Computed values

DFT-r2SCAN gives KRhGe (P4/nmm) a lowest plasma frequency of any direction of 0.11 eV, a highest plasma frequency of any direction of 2.26 eV, a root-mean-square Fermi velocity of 4.70 10⁵ m/s, a resistivity times mean free path of 68.8 10⁻¹⁶ Ω m², a resistivity times mean free path, along the best axis of 45.9 10⁻¹⁶ Ω m² and a spin polarisation of the current, negative for the minority spin of 0.0 %.

DFT-r2SCAN predicts that CaSiH (Cmcm) has a lowest plasma frequency of any direction of 3.43 eV, a highest plasma frequency of any direction of 5.46 eV, a root-mean-square Fermi velocity of 7.21 10⁵ m/s, a resistivity times mean free path of 20.9 10⁻¹⁶ Ω m², a resistivity times mean free path, along the best axis of 12.3 10⁻¹⁶ Ω m² and a resistivity times mean free path, along the worst axis of 32.1 10⁻¹⁶ Ω m².